reaction Ti(N(CH3)2)2* + H* → Ti(N(CH3)2)* + HN(CH3)2* on N/Ti-terminated TiN(100) by rev-vdW-DF2 (remark: the saddle is only one stage's, and another may be higher; DFT didn't follow the whole path) => d(Ti–N) at the transition state for the bond being cleaved 3.68 Å, dTS(N-H), forming bond 1.03 Å, ν_imag of the transition state (magnitude, slab frozen) 108 cm⁻¹, net atomic Bader charges summed over the adsorbate in the transition state 0.09 e, ZPE correction to Ea,fwd 0.14 eV
rutile-based superlattice of TiO2 and SiO2 layered parallel to the (101) plane, stress-free P21 phase, 1/3 cation-plane repeat, a, b, c directions of ideal rutile by DFT-PBEsol (remark: not checked against measurements; functionals disagree on how polar it is; undoped rutile TiO2 comes out much too soft) => average polar shift of Ti in the a direction 0.000 Å, average b-axis polar displacement of titanium atoms 0.113 Å, mean polar off-centring of titanium along the c axis 0.000 Å